{"compound": "Ca2CuLiSb4", "space_group": "No. 115", "method": "r²SCAN+rVV10", "lowest principal plasma energy [eV]": 2.55, "solar absorption efficiency of a flat surface [%]": 36, "−ε′/ε″ (633 nm)": 1.38, "reflectivity at 633 nm [%]": 63, "daylight transmittance at a film thickness of 10 nm [%]": 65, "absolute reflectance anisotropy between polarizations at 633 nm [points]": 56}